rhombohedral Ti3MoC4 in R-3m, no. 166, (11-20) surface, film thickness 7.6 Å
functional: HSEsol
remark: doubtful: it includes the strain energy of another functional's geometry
surface energy: 3.85 J/m²

orthorhombic Ni2Pt2AlSi7 in Fmm2, no. 42
functional: GGA-PBEsol
volume: 14.5 Å³ per atom